First-principles data

monoclinic Co3Pd3HfGe4 [Pm, #6] / PET-OMat-S (machine-learned potential) / Hill shear modulus 52.72 GPa / isotropic Young's modulus in the Voigt–Reuss–Hill (VRH) scheme 141.9 GPa / highest zone-center phonon frequency of the computed cell 304.9 cm^-1 / ΔH_mix relative to Co6HfGe4 (P-6m2) and Pd6HfGe4 (P-6m2) 40.05 meV per atom / polycrystalline Poisson's ratio ν (Hill average) 0.346 / longitudinal wave velocity of the polycrystalline aggregate 4.757 km s⁻¹
tetragonal Zr3RuLi2 [P4/mmm, #123] / PET-OMAD-S (machine-learned potential) / Hill shear modulus 29.39 GPa / isotropic Young's modulus in the Voigt–Reuss–Hill (VRH) scheme 78.49 GPa / elastic stiffness constant C11 121.7 GPa / elastic stiffness constant C12 72.72 GPa / elastic stiffness constant C13 67.90 GPa / elastic stiffness constant C33 80.28 GPa
Li2RaGeTe4 [I-42m] / PET-MAD-S 1.6 (machine-learned potential) / Hill shear modulus 10.68 GPa / isotropic Young's modulus in the Voigt–Reuss–Hill (VRH) scheme 28.03 GPa / elastic stiffness constant C11 44.50 GPa / elastic stiffness constant C12 21.65 GPa / elastic stiffness constant C13 18.07 GPa / elastic stiffness constant C33 27.76 GPa
hexagonal TaNiCu [P-6m2, #187] / EAM (force field) / Hill shear modulus 53.87 GPa / isotropic Young's modulus in the Voigt–Reuss–Hill (VRH) scheme 143.9 GPa / elastic stiffness constant C11 208.2 GPa / elastic stiffness constant C12 100.4 GPa / elastic stiffness constant C13 98.71 GPa / elastic stiffness constant C33 319.8 GPa
monoclinic ordered AlP0.6As0.4 [Cm, #8] / PET-OMat-S (machine-learned potential) / Hill shear modulus 43.56 GPa / isotropic Young's modulus in the Voigt–Reuss–Hill (VRH) scheme 109.7 GPa / polycrystalline Poisson's ratio ν (Hill average) 0.259 / estimated Vickers hardness (empirical correlation) 6.577 GPa / longitudinal wave velocity of the polycrystalline aggregate 6.835 km s⁻¹ / speed of sound (shear waves, polycrystal) 3.899 km s⁻¹
monoclinic MoRuGe4 [P21/m, #11] / PET-OMAD-S (machine-learned potential) / Hill shear modulus 69.05 GPa / isotropic Young's modulus in the Voigt–Reuss–Hill (VRH) scheme 180.9 GPa / polycrystalline Poisson's ratio ν (Hill average) 0.310 / longitudinal wave velocity of the polycrystalline aggregate 5.334 km s⁻¹ / speed of sound (shear waves, polycrystal) 2.801 km s⁻¹ / Debye temperature from elastic constants 375.4 K
Pb3SnS2Se2 [P4/mmm] / DFT (PBEsol) / Hill shear modulus 29.97 GPa / isotropic Young's modulus in the Voigt–Reuss–Hill (VRH) scheme 76.50 GPa / elastic stiffness constant C11 96.24 GPa / elastic stiffness constant C12 63.00 GPa / elastic stiffness constant C13 13.45 GPa / elastic stiffness constant C33 140.6 GPa
TiRu3P2 [Pmc21] / PET-MAD-S 1.6 (machine-learned potential) / Hill shear modulus 72.07 GPa / isotropic Young's modulus in the Voigt–Reuss–Hill (VRH) scheme 193.6 GPa / polycrystalline Poisson's ratio ν (Hill average) 0.343 / longitudinal wave velocity of the polycrystalline aggregate 5.931 km s⁻¹ / speed of sound (shear waves, polycrystal) 2.901 km s⁻¹ / Debye temperature from elastic constants 408.9 K
monoclinic HfTiNb2Co2Si4 [Cm, #8] / PET-OMat-S (machine-learned potential) / Hill shear modulus 92.54 GPa / isotropic Young's modulus in the Voigt–Reuss–Hill (VRH) scheme 237.0 GPa / highest zone-center phonon frequency of the computed cell 460.2 cm^-1 / ΔH_mix relative to HfNbCoSi2 (C2/m) and TiNbCoSi2 (C2/m) 4.754 meV per atom / polycrystalline Poisson's ratio ν (Hill average) 0.280 / longitudinal wave velocity of the polycrystalline aggregate 6.423 km s⁻¹
monoclinic NbW3Co4Ge4 [Pm, #6] / SevenNet-0 (machine-learned potential) / Hill shear modulus 35.31 GPa / isotropic Young's modulus in the Voigt–Reuss–Hill (VRH) scheme 100.5 GPa / highest zone-center phonon frequency of the computed cell 277.4 cm^-1 / polycrystalline Poisson's ratio ν (Hill average) 0.423 / longitudinal wave velocity of the polycrystalline aggregate 4.747 km s⁻¹ / speed of sound (shear waves, polycrystal) 1.734 km s⁻¹
Sc3Zn4Sn2 [P-62m] / MACE-MPA-0 (machine-learned potential) / Hill shear modulus 39.56 GPa / isotropic Young's modulus in the Voigt–Reuss–Hill (VRH) scheme 100.9 GPa / elastic stiffness constant C11 110.0 GPa / elastic stiffness constant C12 49.94 GPa / elastic stiffness constant C13 57.49 GPa / elastic stiffness constant C33 128.8 GPa
LiRhS2 [P-3m1] / HSE12s / Hill shear modulus 43.44 GPa / isotropic Young's modulus in the Voigt–Reuss–Hill (VRH) scheme 110.2 GPa / elastic stiffness constant C11 192.2 GPa / elastic stiffness constant C12 60.99 GPa / elastic stiffness constant C13 40.38 GPa / elastic stiffness constant C33 95.36 GPa
monoclinic ordered Cd0.5Zn0.5O [C2/m, #12] / DFT (PBEsol) / Hill shear modulus 50.80 GPa / isotropic Young's modulus in the Voigt–Reuss–Hill (VRH) scheme 138.1 GPa / polycrystalline Poisson's ratio ν (Hill average) 0.359 / longitudinal wave velocity of the polycrystalline aggregate 5.487 km s⁻¹ / speed of sound (shear waves, polycrystal) 2.572 km s⁻¹ / Debye temperature from elastic constants 383.7 K
MgCdZn2S4 [P3m1] / DFT (PBEsol) / Hill shear modulus 23.52 GPa / isotropic Young's modulus in the Voigt–Reuss–Hill (VRH) scheme 63.18 GPa / elastic stiffness constant C11 98.79 GPa / elastic stiffness constant C12 52.94 GPa
cubic LuCu6O8 [Fm-3m, #225] / SevenNet-0 (machine-learned potential) / Hill shear modulus 37.26 GPa / isotropic Young's modulus in the Voigt–Reuss–Hill (VRH) scheme 102.0 GPa / elastic stiffness constant C11 173.5 GPa / elastic stiffness constant C12 108.3 GPa / elastic stiffness constant C44 40.76 GPa / polycrystalline Poisson's ratio ν (Hill average) 0.369
trigonal Ta2Mo2CN [P-3m1, #164] / MACE-MPA-0 (machine-learned potential) / Hill shear modulus 70.54 GPa / isotropic Young's modulus in the Voigt–Reuss–Hill (VRH) scheme 195.2 GPa / elastic stiffness constant C11 405.3 GPa / elastic stiffness constant C12 151.5 GPa / elastic stiffness constant C13 247.0 GPa / elastic stiffness constant C33 464.2 GPa
tetragonal Sc5RhAu4 [P4/mmm, #123] / PET-OMat-S (machine-learned potential) / Hill shear modulus 34.32 GPa / isotropic Young's modulus in the Voigt–Reuss–Hill (VRH) scheme 93.20 GPa / elastic stiffness constant C11 136.3 GPa / elastic stiffness constant C12 94.57 GPa / elastic stiffness constant C13 95.79 GPa / elastic stiffness constant C33 137.7 GPa
Mg2PbMnO6 [R3] / PET-OMat-S+D3(BJ) (machine-learned potential) / Hill shear modulus 81.60 GPa / isotropic Young's modulus in the Voigt–Reuss–Hill (VRH) scheme 207.1 GPa / elastic stiffness constant C11 268.5 GPa / elastic stiffness constant C12 104.3 GPa / elastic stiffness constant C13 92.24 GPa / elastic stiffness constant C33 233.1 GPa
double perovskite CaHe2ZrF6 / PET-MAD-S 1.6+D3(BJ) (machine-learned potential) / Hill shear modulus 14.96 GPa / isotropic Young's modulus in the Voigt–Reuss–Hill (VRH) scheme 41.10 GPa / elastic stiffness constant C11 139.8 GPa / elastic stiffness constant C12 11.44 GPa / elastic stiffness constant C44 1.90 GPa / polycrystalline Poisson's ratio ν (Hill average) 0.374
orthorhombic Co2PtNi3 [Amm2, #38] / EAM (force field) / Hill shear modulus 65.29 GPa / isotropic Young's modulus in the Voigt–Reuss–Hill (VRH) scheme 175.7 GPa / polycrystalline Poisson's ratio ν (Hill average) 0.346 / longitudinal wave velocity of the polycrystalline aggregate 4.827 km s⁻¹ / speed of sound (shear waves, polycrystal) 2.343 km s⁻¹ / Debye temperature from elastic constants 348.5 K
Bi2Te2Se [C2/m] / GFN1-xTB (tight binding) / Hill shear modulus 16.41 GPa / isotropic Young's modulus in the Voigt–Reuss–Hill (VRH) scheme 45.17 GPa / polycrystalline Poisson's ratio ν (Hill average) 0.376
SrCa3Au8Al4 [Imm2] / PET-OMat-S (machine-learned potential) / Hill shear modulus 28.76 GPa / isotropic Young's modulus in the Voigt–Reuss–Hill (VRH) scheme 72.20 GPa / highest zone-center phonon frequency of the computed cell 280.9 cm^-1 / ΔH_mix relative to CaAu2Al (P63/mmc) and SrAu2Al (P63/mmc) 10.36 meV per atom / polycrystalline Poisson's ratio ν (Hill average) 0.255 / longitudinal wave velocity of the polycrystalline aggregate 3.151 km s⁻¹
orthorhombic La2OSe2 [Cmc21, #36] / DFT (PBEsol) / Hill shear modulus 27.71 GPa / isotropic Young's modulus in the Voigt–Reuss–Hill (VRH) scheme 73.37 GPa / polycrystalline Poisson's ratio ν (Hill average) 0.324 / longitudinal wave velocity of the polycrystalline aggregate 4.147 km s⁻¹ / speed of sound (shear waves, polycrystal) 2.117 km s⁻¹
V2CoPd [P4/mmm] / SevenNet-l3i5 (machine-learned potential) / Hill shear modulus 49.31 GPa / isotropic Young's modulus in the Voigt–Reuss–Hill (VRH) scheme 136.4 GPa / elastic stiffness constant C11 260.4 GPa / elastic stiffness constant C12 123.6 GPa / elastic stiffness constant C13 172.1 GPa / elastic stiffness constant C33 329.9 GPa
ScHf2Zn9 [C2/m] / SevenNet-0 (machine-learned potential) / Hill shear modulus 23.92 GPa / isotropic Young's modulus in the Voigt–Reuss–Hill (VRH) scheme 66.26 GPa / polycrystalline Poisson's ratio ν (Hill average) 0.385 / longitudinal wave velocity of the polycrystalline aggregate 3.924 km s⁻¹ / speed of sound (shear waves, polycrystal) 1.696 km s⁻¹ / Debye temperature from elastic constants 224.1 K
V3CrRh20 [Fmm2] / SevenNet-0 (machine-learned potential) / Hill shear modulus 54.76 GPa / isotropic Young's modulus in the Voigt–Reuss–Hill (VRH) scheme 152.8 GPa / highest zone-center phonon frequency of the computed cell 219.5 cm^-1 / ΔH_mix relative to CrRh5 (P-62m) and VRh5 (P-62m) 3.524 meV per atom / polycrystalline Poisson's ratio ν (Hill average) 0.396 / longitudinal wave velocity of the polycrystalline aggregate 5.330 km s⁻¹
tetragonal Zn2SnSiAs4 [I-42m, #121] / PET-OMat-S (machine-learned potential) / Hill shear modulus 33.89 GPa / isotropic Young's modulus in the Voigt–Reuss–Hill (VRH) scheme 85.25 GPa / elastic stiffness constant C11 90.33 GPa / elastic stiffness constant C12 43.44 GPa / elastic stiffness constant C13 43.78 GPa / elastic stiffness constant C33 85.48 GPa
monoclinic Sr2SiF8 [C2/m, #12] / PET-MAD-S 1.6 (machine-learned potential) / Hill shear modulus 25.03 GPa / isotropic Young's modulus in the Voigt–Reuss–Hill (VRH) scheme 66.63 GPa / polycrystalline Poisson's ratio ν (Hill average) 0.331 / longitudinal wave velocity of the polycrystalline aggregate 5.109 km s⁻¹ / speed of sound (shear waves, polycrystal) 2.568 km s⁻¹ / Debye temperature from elastic constants 354.6 K
Pd3NiSiGe3 [Pm] / PET-OMat-S (machine-learned potential) / Hill shear modulus 45.68 GPa / isotropic Young's modulus in the Voigt–Reuss–Hill (VRH) scheme 122.6 GPa / highest zone-center phonon frequency of the computed cell 335.5 cm^-1 / ΔH_mix relative to Pd3NiGe4 (Pm) and Pd3NiSi4 (Pm) 3.081 meV per atom / polycrystalline Poisson's ratio ν (Hill average) 0.342 / longitudinal wave velocity of the polycrystalline aggregate 4.779 km s⁻¹
tetragonal Be2SnGeP4 [I-4, #82] / PET-OMAD-S (machine-learned potential) / Hill shear modulus 50.00 GPa / isotropic Young's modulus in the Voigt–Reuss–Hill (VRH) scheme 124.0 GPa / elastic stiffness constant C11 127.1 GPa / elastic stiffness constant C12 55.77 GPa / elastic stiffness constant C13 55.65 GPa / elastic stiffness constant C33 128.6 GPa
monoclinic ZnPSeS2 [C2/m, #12] / PET-OMAD-S+D3(BJ) (machine-learned potential) / Hill shear modulus 27.83 GPa / isotropic Young's modulus in the Voigt–Reuss–Hill (VRH) scheme 68.54 GPa / polycrystalline Poisson's ratio ν (Hill average) 0.231
cubic CsRbNaYCl6 [F-43m, #216] / SevenNet-0 (machine-learned potential) / Hill shear modulus 8.47 GPa / isotropic Young's modulus in the Voigt–Reuss–Hill (VRH) scheme 22.05 GPa / highest zone-center phonon frequency of the computed cell 273.2 cm^-1 / polycrystalline Poisson's ratio ν (Hill average) 0.301 / longitudinal wave velocity of the polycrystalline aggregate 3.252 km s⁻¹ / speed of sound (shear waves, polycrystal) 1.735 km s⁻¹